First-principles data

## bare Rh(111), surface Rh atom (bonded to 9 Rh, and to Cl and W of the adsorbate; 0.1 Å above the adsorbate-free surface's top heavy atom; one of 2 alike) beside reacted WCl6 (split into Cl5W (on Rh) and Cl (on Rh)), coverage 1.01 per nm²
RPBE ΔSCF on r2SCAN+rVV10 geometries results
remark: its lab check passed, but had no case like this; other products may be lower
BE(Rh 3d5/2) relative to the Fermi edge with single-line experimental calibration: 307.08 eV
XPS chemical shift of Rh 3d5/2 from the substrate component: -0.14 eV